{"formula": "Li4CaBi2", "sg": "R-3m", "xc": "r2SCAN meta-GGA", "formation enthalpy [eV per atom]": -0.8}